First-principles data

Substitutional Cd on the In site (CdIn) (next to 1 In and 3 Se) in In2GaSe3 (#12) (site fraction 1/12) was studied in rVV10, where its ΔE_sub equals 0.7 eV.
Co2PtNiAl2 (#99) was studied in vdW-DF2 (remark: doubtful: it includes the strain energy of another functional's geometry), where its heat of formation equals -0.4 eV/atom.
Within MS-B86bl, a 2D slab of V3S2 (#139) (2L) is found to have a WF of 4.1 eV.
A (001) slab of NiPt (thickness ≈ 8 Å, Ru substituted for the outermost Ni) was studied in HSE06 (remark: doubtful), where its total magnetic moment per atom equals 1.0 μ_B/atom.
A (0 1 0) slab of Ta3V2Mo3 (#71) (thickness t = 6.7 Å) was studied in r2SCAN+SOC (remark: doubtful: it includes the strain energy of another functional's geometry), where its surface energy γ equals 2.9 J m-2.
Within LDA, Ge4Sn2SeTe5 (#8) (remark: doubtful: the cells may differ in a second way, such as a distortion that only some of them made, so their differences needn't come from the stated change) is found to have an electron effective mass of 0.15 mₑ.
As7P (#1) was studied in r2SCAN+D3(BJ), where its heat of formation equals 0.0 eV/atom.
Within optB88-vdW, a neutral Ga antisite on the In site (GaIn) (site 1 of 5) in In5Ga3Te4Se4 (#8) (vs. pure elements, 48 atoms/cell) (remark: doubtful: it includes the strain energy of another functional's geometry) is found to have a ΔEf of 0.0 eV.
Substitutional F on the C site (FC) (next to 2 Hf, 1 Mo and 3 Zr) in HfZr2MoC4 (#2) (site fraction 1/16) was studied in HSE06, where its electronic density of states near the Fermi level (within about 0.4 eV) equals 0.186 states/eV per atom.
Within rMS-RPBEl, substitutional Ag on the Ti site (AgTi) in TiMo4 (#166) (site fraction 1/7) (remark: doubtful: it includes the strain energy of another functional's geometry) is found to have a ΔE_sub of 2.6 eV.
Pt2Te3 (R-3m) was studied in LDA, where its electronic density of states near the Fermi level (within about 0.4 eV) equals 0.362 states/eV per atom.
Within HISS+SOC, the (11-20) surface of SrSn2As2 (R-3m) (6.3 Å film) (remark: doubtful: it includes the strain energy of another functional's geometry) is found to have a surface energy γ of 0.5 J m-2.
The (010) surface of LaCuO3 (Pbcm) (12.6 Å film) was studied in HSE06, where its surface energy γ equals 1.0 J m-2.
Within TM, Rb2LiRhH6 (#164) (remark: doubtful: it includes the strain energy of another functional's geometry) is found to have a heat of formation of -0.4 eV/atom.
Experimentally, undoped Al2SiO5 (kyanite, P-1) has a band gap of 9.4 eV (300 K, normal-incidence specular reflectance). Sn substituting for Si (site 2 of 2) in kyanite (Al2SiO5) (P-1) (1 in 4) was studied in HSE06, where its computed largest eigenvalue gap in the neighborhood of the Fermi level equals 6.030 eV and its computed E_LUMO − E_HOMO equals 6.030 eV.
Substitutional Na on the Zn site (NaZn) in LiNbO3-type ZnGeO3 (#161) (site fraction 1/8) was studied in MACE-MPA-0 (machine-learned potential), where its ΔE_sub equals 0.5 eV.